[DFT-r2SCAN] AlScSrBaPo5 (space group Cmc21): calculated density = 6.80 g/cm³, energy relative to the most stable decomposition products = 24 meV/atom, cohesive energy Ec = 3.69 eV atom⁻¹
[DFT-r2SCAN] Al9HfTb2 (space group P4/mmm): calculated density = 5.60 g/cm³, energy relative to the most stable decomposition products = 29 meV/atom, DOS at the Fermi level = 0.23 per eV per atom
[DFT-r2SCAN] RhTmS3 (space group R-3): calculated density = 6.12 g/cm³, energy relative to the most stable decomposition products = 146 meV/atom
[DFT-r2SCAN] CaLiN (space group Pnma): calculated density = 2.39 g/cm³, energy relative to the most stable decomposition products = -37 meV/atom, cohesive energy Ec = 3.59 eV atom⁻¹
[r2SCAN+rVV10] MoWO6 (space group P-1): calculated density = 6.16 g/cm³, energy relative to the most stable decomposition products = 5 meV/atom, cohesive energy Ec = 6.14 eV atom⁻¹
[DFT-r2SCAN] BaB2O5H2 (space group P2/c): calculated density = 4.05 g/cm³, energy relative to the most stable decomposition products = -10 meV/atom, cohesive energy Ec = 5.71 eV atom⁻¹; vs measured: BaB2O5H2 (phase not stated): density 3.3 g/cm³ (298 K)
[r2SCAN+rVV10] AlAgSeS (space group P3m1): calculated density = 5.21 g/cm³, energy relative to the most stable decomposition products = 67 meV/atom, cohesive energy Ec = 3.91 eV atom⁻¹
[r2SCAN+rVV10] CsSn2Br5 (space group I4/mcm): calculated density = 4.73 g/cm³, cohesive energy Ec = 3.07 eV atom⁻¹